r²SCAN with a full core hole gives an O atom (neighbours Zn at 1.92 Å (which has 4 O), Ga at 1.99 Å (5 O), In at 2.05 Å (4 O), Zn at 2.14 Å (5 O); 1.76 Å from the defect) at an O vacancy (charge +2; the missing O was bonded to 2 In and 2 Zn; nearest metals Zn at 1.6 Å, Zn at 1.9 Å, In at 2.5 Å, In at 2.6 Å and Ga at 3.0 Å) in amorphous phase of InGaZnO4 (270 K/ps quench) (broadening = 1 eV, energy calibrated to expt. ZnO peak) (remark: such values missed their lab check; a learned potential made the glass; includes a lasting rearrangement of the glass) a leading-edge position of the O K-edge XAS at σ_abs = 0.25 Mb of 531.78 eV, a centroid energy of the O K-edge absorption spectrum between 528 and 548 eV of 538.87 eV, a X-ray absorption peak energy Ep (O K edge, 1st of 3 peaks) of 533.7 eV, an O K-edge NEXAFS peak energy (2nd peak out of 3) of 540.2 eV and a hν at O K-edge XAS peak 3 of 3 of 542.4 eV.